DFT results

At the PBEsol+D3(BJ) level, boron monoselenide [R3̄m] (under 1.5 GPa pressure) shows an atomic volume of 15.1 Å^3/atom.

According to optPBE-vdW, B₃PAsSb [Cm] has an atomic volume of 14.7 Å^3/atom.

According to SOGGA, AlB₄N₃P₂ [Cm] has an atomic volume of 8.6 Å^3/atom.

According to PET-OMat-S (machine-learned potential), ordered Si₀.₅Sn₀.₅ [P6̄m2] has an atomic volume of 27.9 Å^3/atom.

At the optPBE-vdW level, GaGeSb [P-3m1] shows an atomic volume of 28.5 Å^3/atom.

According to PBEsol+D3(BJ), Cs₂LaBiS₄ [P2/m] has an atomic volume of 29.4 Å^3/atom.

According to GAM, CdSnBiSb [Cm] has an atomic volume of 41.3 Å^3/atom.

According to DFT (PBEsol), ordered Mg₀.₂₅Cd₀.₅Hg₀.₂₅S [Pm] has an atomic volume of 24.3 Å^3/atom.